First-principles data

| Crystal | Space group | System | Theory | Remark | Result |
|---|---|---|---|---|---|
| ordered K$_{0.25}$Rb$_{0.75}$LiTe | I4mm, No. 107 | -1.5% biaxial strain in the (001) plane | DFT-LDA | - | volume 28.7 Å^3/atom |
| PdPtBa$_4$ | C2/m, No. 12 | - | BEEF-vdW | - | volume 47.4 Å^3/atom |
| C2H2Cl4 | P21/c | - | r2SCAN+D3(BJ) | - | theoretical band gap E$_g$ 5.54 eV |
| Co$_3$SrO$_4$ | Cmmm, No. 65 | - | r2SCAN+rVV10 | - | electronic density of states near the Fermi level (within about 0.2 eV) 0.229 states/eV per atom; spin polarisation near the Fermi level -36.84 %; maximum atom-resolved spin moment 2.395 μ_B |
| BaHgZn2 | R3m | - | PET-MAD-S 1.6 (machine-learned potential) | without LO-TO splitting | ω$_{max}$(Γ) 148 cm^-1 |
| FeBaSeO6 | P312, No. 149 | - | DFT (PBEsol) | without LO-TO splitting | ω$_{max}$(Γ) 699 cm^-1 |
| CsLaOTe | R3m | - | DFT (PBEsol) | - | directionally averaged hole effective mass (harmonic mean) 0.466 mₑ; shear modulus (VRH average) 16.11 GPa; modulus of elasticity (Hill average) 42.49 GPa; elastic stiffness coefficient c$_{11}$ 76.96 GPa; elastic stiffness coefficient c$_{12}$ 38.84 GPa |
| trigonal barium disilicide | P$\bar{3}$m1, No. 164 | +1.5% biaxial strain in the (11-20) plane, other dimensions held | DFT (r2SCAN) | - | electronic density of states near the Fermi level (within about 0.2 eV) 0.265 states/eV per atom; average electron speed at the Fermi level 5.622 10⁵ m/s; E$_{strained}$ − E$_{unstrained}$ 4.050 meV/atom; mean in-plane stress σ$_∥$ (positive = tensile) 1.801 GPa |